{"formula": "hydroxylated monoclinic HfO2(-111), with 2.3 terminal OH and 2.3 bridging OH per nm²", "case": "surface Hf atom (bonded to 6 O and H, and to C of the adsorbate; 1.8 Å below the adsorbate-free surface's top heavy atom) beside intact adsorbed BMe3, coverage 0.76 per nm²", "xc": "HSE06 ΔSCF on r²SCAN+rVV10 geometries", "remark": "its lab check passed, but had no case like this; less sure for a transition metal in a compound", "core-level Hf 4f7/2 binding-energy shift (relative to the substrate's own line) [eV]": 0.20}